| crystal | case | functional | remark | total-energy difference E_surface layer − E_6th layer [eV] | ΔE_seg(L6→L2), negative for favourable segregation [eV] | ΔE_seg from layer 6 to layer 3, negative when the atom prefers layer 3 [eV] | segregation energy from the sixth to the fourth atomic layer, negative if favourable [eV] |
|---|---|---|---|---|---|---|---|
| clean (110) surface of InSb | neutral P atom on Sb's site, lateral cell area of 1.80 nm² | r2SCAN+rVV10 | this method missed its lab check | 0.21 | -0.05 | 0.06 | -0.01 |
| clean (110) surface of GaSb | neutral Ge atom on Ga's site, lateral cell area of 1.58 nm² | HSE06-D3(BJ)//r2SCAN+rVV10 | r2SCAN+rVV10 missed its lab check | -0.74 | -0.22 | -0.18 | -0.01 |
| clean (110) surface of GaAs | neutral Se atom on As's site, lateral cell area of 1.35 nm² | r2SCAN+rVV10 | this method missed its lab check; may include the trapping of the dopant's carrier | -0.94 | -0.41 | -0.29 | -0.22 |